Crystal  Functional  Remark  Thermochemical onset at 0 K [eV]
gas-phase dissociative electron attachment e⁻ + ZnMe(iBu) → ZnMe + iBu⁻  r²SCAN-D4//ωB97X-D3(BJ)  not checked against measurements  2.85
gas-phase dissociative electron attachment e⁻ + CuCp(PMe3) → CuCp⁻ + PMe3  r²SCAN-D4//ωB97X-D3(BJ)  not checked against measurements; a structure keeps a stray imaginary mode  1.58